Simulation summary

- F-43m AlSb containing 5.4×10²⁰ cm⁻³ of Ge_Al defects (3.12% of Al sites), periodic array of neutral dopants, at the undoped r2SCAN+rVV10 lattice, site symmetry -43m: r²SCAN (remark: not checked against measurements) average distance from Ge to its nearest neighbors 2.725 Å, magnitude of the Ge off-centring from the lattice site 0.00 Å, magnetic moment per dopant atom 0.23 μB, average first-nearest-neighbor (1NN) distance at the host site prior to substitution 2.667 Å
- rhombohedral (R3m) InGaZnO4 in which 4% of the In is replaced by Ge ([Ge] = 4.9×10²⁰ cm⁻³), crystal with Ga and Zn in separate layers, periodic array of neutral dopants, at the undoped r2SCAN lattice, site symmetry 3m: r²SCAN (remark: not checked against measurements) average distance from Ge to its nearest neighbors 1.963 Å, shortest Ge nearest-neighbor distance 1.954 Å, longest first-neighbour distance around the germanium atom 1.971 Å, magnitude of the Ge off-centring from the lattice site 0.00 Å, average first-nearest-neighbor (1NN) distance at the host site prior to substitution 2.188 Å